formula  symmetry  system  functional  remark  formation energy from the elements [eV/atom]
MoCr4Al intermetallic  F-43m  -  r2SCAN+rVV10  -  0.12
Ti3Mg5 intermetallic  Pmmm  -  PBEsol  -  0.19
BaCuZn2 intermetallic  Cmcm  -  PBEsol  -  -0.15
Y2Sn3Si2 (yttrium tin silicide)  C2/m  -  mBEEF  -  -0.39
RbLuTe2 (rubidium lutetium telluride)  P63/mmc  -  r2SCAN+SOC  -  -1.57
Nb3CrN4  R-3m  -  SevenNet-l3i5 (machine-learned potential)  -  -0.74
HfPtO4 (hafnium platinum oxide)  I41md  -  vdW-DF-cx  doubtful: it includes the strain energy of another functional's geometry  -2.12
CrBi3Se6S2  C2/m  -  mBEEF  doubtful: it includes the strain energy of another functional's geometry  -0.15
TiIr2B4  Immm  -  MACE-MPA-0 (machine-learned potential)  doubtful: it relaxed to a cell whose proportions differ from the given one's by over 8%  -0.44
ZnMoN2 (zinc molybdenum nitride)  P3m1  -  r²SCAN  -  0.05
LaLu5N6 (lanthanum lutetium nitride)  C2/m  -  r²SCAN  -  -1.92
Am4AsP3  Pm-3m  -  PBEsol  -  -1.25
MoPtSi (molybdenum platinum silicide)  Cmmm  -  SevenNet-l3i5 (machine-learned potential)  doubtful: it relaxed to a cell whose proportions differ from the given one's by over 8%  -0.35
CoAlSn intermetallic  I4mm  -  LDA  doubtful: it includes the strain energy of another functional's geometry  -0.03
Co5Pd3  R3m  spins ferromagnetic  optPBE-vdW  doubtful: it includes the strain energy of another functional's geometry  0.10
K2PuCl6 (potassium plutonium chloride)  P-3m1  -  PBEsol  -  -1.92
Mo5Fe  C2/m  -  MACE-MPA-0 (machine-learned potential)  -  0.10
ScInS2 (scandium indium sulfide)  P-3m1  -  PBEsol  -  -1.30
CsKP3 (cesium potassium phosphide)  Fmmm  -  PET-MAD-S 1.6 (machine-learned potential)  -  -0.60
YZr2Ge4  Immm  -  r2SCAN+SOC  doubtful: it includes the strain energy of another functional's geometry  -0.71
MnPd2Al intermetallic  P4/mmm  -  PET-OMat-S (machine-learned potential)  not the ground state  -0.57
PbHgSeTe  P3m1  -  PET-OMAD-S (machine-learned potential)  -  -0.15
FeNi7B4  Cmm2  -  PET-OMat-S (machine-learned potential)  -  -0.27
MgSnBi2 intermetallic  P4/mmm  -  r²SCAN  -  0.09